{"formula": "SnO2 (amorphous)", "case": "one He atom", "xc": "rev-vdW-DF2 on r2SCAN+rVV10 geometries", "remark": "not checked against measurements; a learned potential made the glass", "solution energy at the most stable site (relative to the free gas, negative if bound, median of 5 cells) [eV]": 0.33}
{"formula": "amorphous As2Se3", "case": "one H2O molecule", "xc": "rev-vdW-DF2 on r2SCAN+rVV10 geometries", "remark": "not checked against measurements; a learned potential made the glass", "solution energy at the most stable site (relative to the free gas, negative if bound, median of 5 cells) [eV]": -0.55}
{"formula": "SiBCN glass (H atomic fraction 8%, model stoichiometry Si28B24N54C8H10)", "case": "one Xe atom", "xc": "r2SCAN on r2SCAN+rVV10 geometries", "remark": "not checked against measurements; the glass is a bond-switching model; in some cells counted from a lower form of the glass", "solution energy at the most stable site (relative to the free gas, negative if bound, median of 5 cells) [eV]": 0.22}
{"formula": "LaAlO3 (amorphous)", "case": "one He atom", "xc": "r2SCAN on r2SCAN+rVV10 geometries", "remark": "not checked against measurements; a learned potential made the glass; in some cells a lower site may be missing", "solution energy at the most stable site (relative to the free gas, negative if bound, median of 5 cells) [eV]": 0.23}
{"formula": "GeS2 (amorphous)", "case": "one CO2 molecule", "xc": "r2SCAN on r2SCAN+rVV10 geometries", "remark": "not checked against measurements; a learned potential made the glass; in some cells a structure isn't fully relaxed", "solution energy at the most stable site (relative to the free gas, negative if bound, median of 5 cells) [eV]": -0.12}
{"formula": "GeSe2 (amorphous)", "case": "one HCl molecule", "xc": "r2SCAN+rVV10", "remark": "not checked against measurements; a learned potential made the glass; in some cells counted from a lower form of the glass", "solution energy at the most stable site (relative to the free gas, negative if bound, median of 5 cells) [eV]": -0.45, "median solution energy over 5 cells with zero-point correction (most favourable site in each, relative to the free gas, negative if bound) [eV]": -0.42}